Computed values

When an O vacancy in a stack of orthorhombic Hf0.5Zr0.5O2 between W(001) electrodes (6.5 Å from the electrode's outer plane at interface 2, in the orthorhombic Hf0.5Zr0.5O2, at a site bonded to 2 Hf + 1 Zr, 7.5×10¹³ per cm²) is calculated with LAK (remark: one site in one model), the electron transfer to the electrode from the defect (QTAIM/Bader), number of electrons is 0.59.

We ran LAK ΔSCF on r2SCAN geometries on the O atom (of those within 4 Å) whose 1s level changes most at an O vacancy holding one H (charge +1) in amorphous Ga-Zn mixed oxide with a molar Ga-to-Zn ratio of 2:1 (remark: not checked against measurements; a learned potential made the glass; some sites include a lasting rearrangement of the glass) and found that its site-to-site variation (1σ) in the O 1s core-level shift across 6 sites is 0.72 eV.

When an In atom (bonded to 5 O; 2.61 Å from the defect) at an O vacancy holding two H (charge +2; as one H on metal and a hydroxyl; the missing O was bonded to 3 In and 1 Ga; nearest metals In at 2.2 Å, In at 2.2 Å, In at 2.3 Å, Ga at 2.4 Å and In at 3.1 Å) in amorphous In-Ga-Zn oxide (In:Ga:Zn = 4:1:1) is calculated with r²SCAN (remark: not checked against measurements; a learned potential made the glass; without the cell's charged background, about 0.2 eV higher per unit of positive charge; with the core hole its sign may differ), the In 1s binding energy shift in the initial-state approximation, relative to the In mean in the pristine film is 0.08 eV and the ΔE_B(In 1s, initial state) with respect to the same site in the defect-free cell is 0.29 eV.

When amorphous indium gallium oxide (In:Ga = 1:1 in atomic ratio) with interstitial hydrogen (model 2 (180 atoms/cell)) is calculated with r²SCAN (remark: a learned potential made the glass; not checked against measurements; the RPA puts such levels lower in energy; the trap may ionise in a larger cell), the energy separation E_C − E_T for the +1/-1 transition between the lowest-energy sites of the two charge states is -0.99 eV.

We ran B2GP-PLYP-D3(BJ)//ωB97X-D3(BJ) on the gas-phase ion-pair formation e⁻ + Al(CH2SiMe3)Cl2 → AlCl2⁻ + CH2SiMe3⁺ (rearranged) + e⁻ (remark: not checked against measurements) and found that its thermochemical reaction threshold ΔE(0 K) is 7.83 eV.

We ran HSE06 (partly with r2SCAN force constants) + T-matrix and Boltzmann transport on an antimony atom occupying a carbon lattice site in 4H-SiC (P63mc) (4H structure, orientationally averaged, h site of the C sublattice, charge-neutral, 1 unpaired spin, 1×10²⁰ defects per cm³) (remark: the same calculation in r2SCAN missed its lab check; leaves out scattering by the defect's spin or reorientation; from a small supercell, whose images affect the defect strongly) and found that its κ_L (300 K, defect mass perturbation only) is 163 W/m·K and its κ_lat at 300 K with the defect modeled as a pure force-constant perturbation is 281 W/m·K.

When the decomposition of adsorbed AlH(N(CH3)3) to adsorbed Al(N(CH3)3) and an adsorbed hydrogen atom on the Al/Rh-terminated (110) surface of RhAl is calculated with harmonic transition-state theory on r2SCAN+rVV10//rev-vdW-DF2 (remark: the same calculation in rev-vdW-DF2 missed its lab check on barriers), the log10 k_f(200 °C) in s⁻¹ is 13.0, the log10 k_f(300 °C) in s⁻¹ is 13.1, the log10 k_f(400 °C) in s⁻¹ is 13.1 and the log10 of the reverse reaction rate per site in s⁻¹ at unit coverages and 300 °C is 11.1.

When the aqueous equilibrium [Ga(H2O)6]³⁺ + C2H4O7P2⁴⁻ ⇌ [Ga(C2H5O7P2)(OH)(H2O)2]⁻ + 3 H2O (ligand, in any protonation state: 1-hydroxyethane-1,1-diphosphonate) is calculated with PBE0-D3(BJ)/SMD//B3LYP-D4 with 12 explicit outer waters (remark: the same calculation in ωB97M-V/SMD missed its lab check; the method's mean absolute error on like measurements is 2.2 log units), the decadic logarithm of the complexation constant at 25 °C is 19.1.

We ran DD-PBE0 on HSE06 geometries on the fluorine-vacancy pair (F_{O}–V_{Ga}) in beta-Ga2O3 (C2/m) (charge 0, spin 1, on the Ga site with 4 O at a mean 1.84 Å and the O site with 3 Ga at a mean 1.91 Å, about C1 symmetry, nucleus: O with 3 Ga at 1.87 to 2.01 Å, 3.18 Å from the atom with the most spin) (remark: the sign means little, as η is near 1) and found that its eQV_zz/h at the ¹⁷O nucleus is -5.77 MHz.

We ran LDA on r2SCAN+rVV10 geometries on a wurtzite Al0.67Sc0.33N(0001) thin-film capacitor with its top and bottom Al(111) electrodes shorted together (8 cation planes thick, ordered alloy with zigzag chains of the rarer cation, fcc Al strained to fit the film, abrupt single-domain model, with 1 N added for each outermost cation at its top interface, polarized toward the top interface) (remark: the same calculation in HSE06 missed its lab check; an electrode reconstructed; a band edge is near the Fermi level in r2SCAN+rVV10, so carriers may spill into the film) and found that its n-type SBH (polarization away from the interface) is 0.47 eV, its Φ_n (P pointing toward the interface) is -0.15 eV, its Schottky barrier for holes Φ_Bp (P away from the contact) is 2.16 eV and its Φ_p (P pointing toward the interface) is 2.78 eV.

When adsorbed CCHCHC(C)CHC on Rh(111) is calculated with optB88-vdW//rev-vdW-DF2 (remark: the same calculation in rev-vdW-DF2 missed its lab check), the formation energy referenced to gas-phase CH4 and H2 is 7.57 eV.

We ran r2SCAN + spin-orbit coupling on Au5Ba (P6/mmm) (r²SCAN geometry) and found that its average carrier speed at the Fermi level is 7.31 ×10⁵ m/s.